When Cs2Cu3AcF12 (space group R-3m) is calculated with r2SCAN, the theoretical band gap Eg of the nonmetallic spin channel is 5.63 eV.